Calculated properties

GaAl7N7As (Pm); r²SCANh; calculated maximum gap around the Fermi energy: 0.746 eV; calculated gap between the highest occupied and lowest unoccupied levels: 0.746 eV
ordered Ga0.625Al0.375Sb (Cm), Al-site Si (Si_Al) (site 2 of 3), 1/6 substitution; HSE06; calculated maximum gap around the Fermi energy: 0.524 eV; calculated gap between the highest occupied and lowest unoccupied levels: 0.000 eV
Sn2NiF6 (P-3); PBEsol; softest optical mode frequency at q = 0 (negative if unstable): 74.05 1/cm
NbWGe4 (110) (C2/m), 6.2 Å thick layer; SCAN; work function: 4.85 eV